Simulation summary

Task: estimate the r2SCAN+rVV10 result for Ba2PdO3 [Immm].
Answer: ΔEf -2.26 eV atom⁻¹

Q: What does DFT (r2SCAN) give for Ca2GeSiN4 [Pc]?
A: The maximum directional lattice thermal conductivity at 300 K from the Boltzmann transport equation with r2SCAN is 16.53 W m⁻¹ K⁻¹.

Task: estimate the r2SCAN+rVV10 result for Li2P2S6 [C2/m].
Answer: ΔEf -0.68 eV atom⁻¹

Q: What does DFT (r2SCAN) give for Ba3Hg4Pb7 [C2/m]?
A: The magnetic moment per atom is 0.00 μB/atom.

Task: estimate the r2SCAN, on the structure from HSE06 result for thortveitite-type scandium pyrosilicate.
Answer: high-frequency dielectric constant calculated with r2SCAN 3.33

Task: estimate the strained cells' levels (r2SCAN, without spin-orbit coupling) result for AgMg2InS4 [Pmn21] (temperature: 600, bands: hse06, carriers: electrons, doping: 19).
Answer: CBM deformation potential E_def 3.1 eV

Q: What does Meep, on r2SCAN give for CuAsO4 [C2/c] (gap: own, wavelength: 193, period: 100, width: 30, height: 150)?
A: The wire grid polarizer contrast ratio at 193 nm is 12.0 dB and the WGP transmittance at 193 nm is 44 %.

Task: estimate the DFT (r2SCAN) result for Sc2Mg2Zr [I4/mmm].
Answer: ΔEf -0.04 eV atom⁻¹

Measurements on TlPbCuAs2S5 (P-1) find a density of 5.71 g/cm³ (wallisite, calculated from X-ray cell).
Q: What does r2SCANh give for wallisite (TlPbCuAs2S5)?
A: The theoretical lowest direct bandgap is 2.21 eV, the theoretical electronic band gap Eg with SOC included is 1.96 eV, the calculated density is 5.39 g/cm³ and the formation energy with respect to competing phases is 9 meV/atom.

Q: What does DFT (r2SCAN) give for a (21-31)-oriented Er5HgTl3 surface [P63/mcm]?
A: The surface formation energy is 1.17 J/m^2.

Q: What does G0W0@r2SCAN give for Zn2Sn2SbP3 [C2]?
A: The fast impact-ionisation onset E_onset (electrons, G0W0) is 4.82 eV, the theoretical G₀W₀ QP energy gap taken as input to the ionization rates is 1.07 eV, the onset of fast hole impact ionization (II) in one-shot GW is 4.1 eV and the electron lifetime τ(Ec + 15 eV) from G_0W_0 is 0.49 fs.

Task: estimate the r2SCAN+rVV10 result for Tl2SiSe3 [P-1].
Answer: V/N 28.5 A^3/atom